Simulation summary

r2SCAN+rVV10 gives rhombohedral SiAsSe3 (space group R-3, no. 148) a bulk modulus B of 18 GPa.
DFT (r2SCAN) predicts that monoclinic Pd5Ag5Au2 (space group C2/m, no. 12) has a real part of the dielectric constant at a wavelength of 633 nm of -6.8 and an imaginary part of the relative permittivity at 633 nm of 17.
DFT (r2SCAN) gives NbRh6Ir2 (space group C2/m) an atomic volume of 14.2 Å^3/atom.
DFT (r2SCAN) predicts that tetragonal MoFe3Ir12 (space group P4/mmm, no. 123) has a formation energy of -0.16 eV/atom.
DFT (r2SCAN) predicts that monoclinic Ti6P2N (space group C2/m, no. 12) has a Ti 3d partial density of states at the Fermi level per eV per Ti atom of 0.95, a P 3p partial density of states at the Fermi level per eV per P atom of 0.045 and a N 2p partial density of states at the Fermi level per eV per N atom of 0.052.
DFT (r2SCAN) predicts that monoclinic Ni3SnSe2S2 (space group C2, no. 5) has a mean Bader charge on nickel atoms of 0.53 e, a mean Bader charge on tin atoms of 1.25 e, a mean Bader charge on selenium atoms of -0.59 e and a mean Bader charge on sulfur atoms of -0.82 e.
DFT (r2SCAN) gives hexagonal Co6NiRh (space group P-6m2, no. 187) a Co 3d partial density of states at the Fermi level per eV per Co atom of 0.76, a Ni 3d partial density of states at the Fermi level per eV per Ni atom of 0.70 and a Rh 4d partial density of states at the Fermi level per eV per Rh atom of 0.64.
DFT (r2SCAN) gives cubic MgPdAgAu (space group F-43m, no. 216) a total DOS at the Fermi energy calculated with SOC of 0.32 per eV per atom.